First-principles data

orthorhombic Ge1 Hf1 Nb2 [Cmcm] was studied in r2SCAN, where its DOS at EF equals 0.54 per eV per atom.